Computed values

At the mBEEF level, the point defect $\mathrm{V_{Pt}}^{0}$ (10-fold site) in tetragonal SnPt$_3$La in #99 (30-atom supercell, elemental reference states) (remark: doubtful: it includes the strain energy of another functional's geometry) shows a defect formation enthalpy ΔH$_f$ of 1.72 eV.
According to HSE06, the point defect $\mathrm{Si_{Fe}}$ in R-phase FeBiO$_3$ (on 1 of 6 sublattice sites) (remark: doubtful) has a calculated largest energy gap near the Fermi level of 1.353 eV.
According to LDA, the (100) facet of tetragonal TiZrAs in #139 (5.6 Å thick film) has a work function of 3.97 eV.
According to PBEsol, the point defect $\mathrm{Sb_{In}}^{0}$ (site 5 of 6) in monoclinic AlIn$_6$As$_2$Sb$_5$ in #8 (42-atom supercell, elemental reference states) (remark: doubtful: it relaxed to a cell whose proportions differ from the given one's by over 8%) has a defect formation enthalpy ΔH$_f$ of 1.40 eV.
According to PBEsol, orthorhombic Rb$_3$CsC$_4$O$_4$ in #38 (remark: doubtful) has a hole eff. mass (directional harmonic avg.) of 2.662 m0.
At the PBEsol level, trigonal SnSiGe$_2$ in #164 shows a volume per atom of 24.9 Å³/atom.
According to vdW-DF3-opt1, a slab cut parallel to the (100) plane of SnPb$_2$S$_3$ (~8 Å slab cut parallel to {110} of the cubic parent structure, with Zn occupying the outermost Pb sites) has a conduction band minimum below the vacuum level of 4.51 eV.
According to r2SCAN, the point defect $\mathrm{Cu_{Mg}}$ in orthorhombic Mg$_3$Sr$_4$ in #65 (on 1 of 12 sublattice sites) has a density of electronic states g(E) within roughly 0.4 eV on either side of the Fermi level of 0.979 states/eV per atom.